{"formula": "a-SiO₂ (4.1 OH/nm²)", "case": "reaction O-[C4H12NSi]* + Ta(NMe2)5 → O-Ta(NMe2)4* + [C4H12NSi]NMe2 (Ta(NMe2)5 = pentakis(dimethylamido)tantalum) at a full inhibitor layer of bis(dimethylamino)dimethylsilane (bound by SiMe2(NMe2)2 + H* → SiC4H12N* + C2H7N; 2.1 per nm²), 1.45 nm² supercell", "xc": "r2SCAN+rVV10", "remark": "not checked against measurements; a higher saddle may lie on the way; an unconfirmed saddle; one patch of a glass that a learned potential made; the slab has a lower form", "apparent barrier (transition state vs. separated reactants) [eV]": 2.47, "barrier height measured from the adsorbed state [eV]": 3.29}
{"formula": "Si(100)-(2×1):H with H–Si–Si–H dimers", "case": "C atom (in CO2; bonded to 2 O, and to Si of the surface) of reacted CO2 (inserted into a surface Si-Si bond), 0.85 nm⁻² coverage", "xc": "r2SCAN on r2SCAN+rVV10 geometries", "remark": "other products may be lower", "Bader atomic charge q(C) in the electronic ground state [e]": 1.02}
{"formula": "aqueous cleavage of the Sn-O bond of Sn(OH)3-OSn(OH)3 (a cluster model of SnO2) by oxalic acid", "case": "3 additional explicit H₂O, etchant at 1 mol L⁻¹, path starting with binding of the new group at the metal center", "xc": "r2SCAN-D4/SMD//B3LYP-D4", "remark": "this method missed its lab check; the change with temperature is unreliable; rough, as its top isn't a saddle; the metal has fewer neighbors than in many solids, so may react far more easily than its film; the metal may hold too few waters; ωB97M-V's barriers on metals are below measured ones; forms with a further bridge, which can be much lower, were left out", "log10 of the pseudo-first-order Eyring rate constant per bond in s⁻¹ at 80 °C and 1 mol/L etchant": 4.4}
{"formula": "bare ruthenium(0001)", "case": "reaction HfCp(NMe2)3 → C11H22HfN3* + H* (by C-H scission; HfCp(NMe2)3 = (cyclopentadienyl)tris(dimethylamido)hafnium) at a full inhibitor layer of benzaldehyde (bound by benzaldehyde → C7H5O* + ½ H2; 2.5 per nm²), A = 1.57 nm², P = 10 Pa", "xc": "transition-state theory on optB88-vdW//r2SCAN+rVV10", "remark": "not checked against measurements; a product has no bond to the surface, and might desorb; assumes that the H is carried off; with estimated vibrations", "log10(r_net / s⁻¹) per site at 150 °C, competing reactions neglected": -7.3, "log10(r_net / s⁻¹) per site at 250 °C, competing reactions neglected": -7.2, "log10(r_net / s⁻¹) per site at 350 °C, competing reactions neglected": -7.2}
{"formula": "isolated slab of 8 cation layers cleaved from bulk α-Al₂O₃ (corundum, R3̄c) along the (0001) plane", "case": "+2% biaxially strained bare slab, indexed to a 4.8 × 4.8 × 13.0 Å cell", "xc": "one-shot HSE06 on r2SCAN+rVV10 orbitals and geometries", "remark": "not checked against measurements; the k-mesh can miss a band edge", "bulk-referenced electron affinity (average of the two surfaces) [eV]": 0.27}
{"formula": "hydrogenated amorphous silicon (a-Si:H) containing 10% hydrogen (H₁₂Si₁₀₈ supercell)", "case": "one CH4 molecule, at one cell's bottleneck, in a ring of 16 Si atoms, centred 1.46 Å from the nearest atom of the undisturbed glass, closest contact H to H 1.82 Å, at the transition state", "xc": "r2SCAN+rVV10", "remark": "a learned potential made the glass", "7th highest guest harmonic frequency in the frozen-host approximation [1/cm]": 1330, "8th highest guest harmonic frequency in the frozen-host approximation [1/cm]": 1310, "9th highest guest harmonic frequency in the frozen-host approximation [1/cm]": 1300, "10th highest guest harmonic frequency in the frozen-host approximation [1/cm]": 600, "11th highest guest harmonic frequency in the frozen-host approximation [1/cm]": 430, "12th highest guest harmonic frequency in the frozen-host approximation [1/cm]": 360}
{"formula": "gas-phase DEA reaction NO₃ + e⁻ → NO₂⁻ + O", "case": "parent molecule: the neutral radical of the nitrato ligand", "xc": "PBE0-D3(BJ)//ωB97X-D3(BJ)", "remark": "not checked against measurements", "thermodynamic energy threshold E_thr at 0 K [eV]": 0.20}
{"formula": "B1 magnesium oxide", "case": "fluorine atom occupying an oxygen lattice site paired with a nitrogen atom occupying an oxygen lattice site (FO–NO), lowest-energy structure taken separately for each charge", "xc": "HSE06 hybrid DFT", "remark": "the pair may not be bound; not checked against measurements", "double donor level (+/2+) above E_v [eV]": 0.61, "d(E_T − E_V)/dp, +2/+1 level [meV/GPa]": -17, "pressure coefficient of the (+2/+1) transition level relative to the conduction band, as depth below the CBM [meV/GPa]": 82}
{"formula": "HCOOH(ads) → CHOH(ads) + O(ads) on Ir(111) at a F precoverage of 11.6 nm⁻²", "case": "surface cell area 1.03 nm²", "xc": "harmonic transition-state theory on optB88-vdW//rev-vdW-DF2", "remark": "the same calculation in rev-vdW-DF2 missed its lab check on clean surfaces' barriers; any barrier to entering the layer is left out", "log10 of the unblocked reaction probability per gas-surface encounter at 300 °C (no blocking by the layer)": -5.5}
{"formula": "gas-phase ion-pair formation e⁻ + GeH3(OtBu) → GeH3⁻ + OtBu⁺ (rearranged) + e⁻", "xc": "ωB97M-V//ωB97X-D3(BJ)", "remark": "not checked against measurements", "thermodynamic energy threshold E_thr at 0 K [eV]": 7.89}
{"formula": "the aqueous oxidation of the Ga-P bond of Ga(OH)2(H2O)-PH2 (a cluster model of GaP) by HO2⁻", "case": "3 further explicit waters, etchant at 1 mol/L, multistep oxidation", "xc": "ωB97M-V/C-PCM//B3LYP-D4", "remark": "this method missed its lab check; B3LYP-D4 and ωB97M-V disagree, so the saddle may be misplaced; probably too high, as this functional overestimates saddles with a long O-O bond; the metal has fewer neighbors than in many solids, so may react far more easily than its film; the metal may hold too few waters; ωB97M-V's barriers on metals are below measured ones", "Gibbs free energy barrier at 25 °C (largest rise from the reactants or any preceding minimum) [kJ/mol]": 112.5, "log10 of the pseudo-first-order Eyring rate constant per bond in s⁻¹ at 25 °C and 1 mol/L etchant": -6.9}
{"formula": "bare molybdenum(110)", "case": "reaction MoOF4 → MoOF3* + F* at a full inhibitor layer of (dimethylamino)trimethylsilane (bound by SiMe3(NMe2) → SiC5H14N* + ½ H2; 2.0 per nm²), less one molecule per cell,, A = 1.54 nm², P = 10 Pa", "xc": "transition-state theory on r2SCAN+rVV10", "remark": "not checked against measurements; an upper limit; with estimated vibrations", "log10 of the reaction probability at 400 °C": 0.0}